Computed values

DFT-PBEsol predicts that monoclinic Ag2GeS3 (#9) has a frequency of the lowest Γ-point optical mode (negative values denote imaginary frequencies) of 23.64 cm^-1.
PET-MAD-S 1.6 (machine-learned potential) gives monoclinic In6P2As3Sb (#10) a frequency of the lowest Γ-point optical mode (negative values denote imaginary frequencies) of 20.34 cm^-1.
EAM (force field) predicts that rhombohedral Co2Ag2Cu (#160) has a frequency of the lowest Γ-point optical mode (negative values denote imaginary frequencies) of 53.09 cm^-1.
DFT-PBEsol gives La2PdNiCu (P21/m) a frequency of the lowest Γ-point optical mode (negative values denote imaginary frequencies) of 48.50 cm^-1.